DFT results

With r2SCAN ΔSCF, we obtain for a Cl-for-S substitution in 2H-MoS2 (#194) (2H polytype, at the measured lattice, charge +1, atom: Mo with 5 S at 2.39 to 2.40 Å and 1 Cl at 2.47 Å, 2.5 Å from the defect) (remark: such values missed their lab check, which had only other elements) a binding-energy shift of the Mo 3d photoemission peak from its position in the defect-free material of 0.59 eV, a Mo 3d initial-state CLS vs. defect-free bulk of 0.63 eV and a final-state term of the Mo 3d CLS (referenced to the defect-free bulk) of -0.04 eV.